{"compound": "CH2C(O)CHC(C)O adsorbed on Ru(0001)", "method": "rev-vdW-DF2", "minimum adsorbate–surface C–Ru distance [angstrom]": 1.98, "minimum adsorbate–surface O–Ru distance [angstrom]": 2.08, "largest C-C bond length inside the adsorbate [angstrom]": 1.47, "r(C–O) within the adsorbate [angstrom]": 1.32}